Computed values

La4Ge2N [I4/mmm] was studied in DFT (r2SCAN), where its cell volume per atom equals 28 Å^3/atom. A Zn-for-Ga substitution in Ga₂KNaO₄ [I4̄, no. 82] was studied in the study of a defect (r2SCAN, against HSE06's band edges, with one trapped carrier's self-interaction removed), where its impurity formation energy for a Fermi level at the center of the band gap equals 0.46 eV.